Computed values

[r2SCAN+D3(BJ)] N2Se3O (space group Cc): Se-site bond distance averaged over the first neighbor shell = 1.743 Å
[DFT-HSE06] InAlGa2Se6 (space group Cm): Se-site bond distance averaged over the first neighbor shell = 2.557 Å
[r2SCAN+D3(BJ)] ordered Hf0.5Ti0.5Se3 (space group Pm): Se-site bond distance averaged over the first neighbor shell = 2.612 Å
[DFT-r2SCAN] AgAuSe4 (space group P2/c): Se-site bond distance averaged over the first neighbor shell = 2.627 Å
[DFT-PBEsol] Ag2SiSe3 (space group P21/c): Se-site bond distance averaged over the first neighbor shell = 2.301 Å
[DFT-r2SCAN] Ba2CaNbSe6 (space group C2/m): Se-site bond distance averaged over the first neighbor shell = 2.574 Å